{"formula": "non-crystalline InGaZnO₄ formed by cooling at 3 kelvin per picosecond", "case": "Zn atom (neighbours O at 1.93, 1.98 and 1.99 Å; nearest metal Ga at 2.99 Å; 2.12 Å from the defect) at an O vacancy (charge +1; the missing O was bonded to 1 In, 1 Ga and 2 Zn; nearest metals Ga at 1.8 Å, Zn at 2.1 Å, Zn at 2.5 Å, In at 2.6 Å and Ga at 3.5 Å)", "xc": "LAK on r2SCAN geometries", "remark": "not checked against measurements; a learned potential made the glass; it may ionize in a larger cell; the isotropic part lacks core polarization; this form is never the stable one in HSE06", "isotropic ⁶⁷Zn hyperfine coupling [MHz]": 159, "principal ⁶⁷Zn hyperfine value (smallest in size) [MHz]": 150, "principal ⁶⁷Zn hyperfine value (middle in size) [MHz]": 151, "principal ⁶⁷Zn hyperfine value (largest in size) [MHz]": 175}